At the transition-state theory on optB88-vdW//r2SCAN+rVV10 level, the reaction InCp → In* + C5H5* (InCp = (cyclopentadienyl)indium) on amorphous HfO2 with 6.7 OH per nm² (1.19 nm² cell, gas at 10 Pa) (remark: r2SCAN+rVV10 missed its lab check on sticking probabilities; one patch of a glass that a learned potential made; the product can fall back, so it assumes a further step that takes 1 s; with estimated vibrations) shows a log10(r$_{net}$ / s⁻¹) per site at 150 °C, competing reactions neglected of -7.8, a log10(r$_{net}$ / s⁻¹) per site at 250 °C, competing reactions neglected of -8.9, a log10(r$_{net}$ / s⁻¹) per site at 350 °C, competing reactions neglected of -9.5 and a log10(r$_{net}$ / s⁻¹) per site at 450 °C, competing reactions neglected of -10.0.
At the transition-state theory on rev-vdW-DF2//r2SCAN+rVV10 level, the reaction O-H* + SiHCl3 → O-SiHCl2* + HCl on amorphous SiO$_2$ with 4.1 OH/nm² (at a gas pressure of 10 Pa, in a 1.45 nm² simulation cell) (remark: this method missed its lab check on sticking probabilities; a lower path may exist; one patch of a glass that a learned potential made; the adsorbed and transition states count from slightly different forms of the surface; the reference surface relaxed to a lower form; the slab has a lower form) shows a log10(r$_{net}$ / s⁻¹) per site at 150 °C, competing reactions neglected of -5.3.